First-principles data

r2SCAN predicts that triclinic Rb3LuBrCl5 in P1, No. 1 (remark: without LO-TO splitting) has an ω_max(Γ) of 268 1/cm.
MACE-MPA-0 (machine-learned potential) gives IrPd3In4 in P4/mmm (remark: doubtful: it relaxed to a cell whose proportions differ from the given one's by over 8%; without LO-TO splitting) an ω_max(Γ) of 163 1/cm.
PBEsol predicts that Ga3Al3N2Sb4 in P3m1 (remark: without LO-TO splitting) has an ω_max(Γ) of 681 1/cm.
r2SCAN+D3(BJ) gives cubic SiF4 in I-43m, No. 217 (at 8 GPa) (remark: without LO-TO splitting) an ω_max(Γ) of 992 1/cm.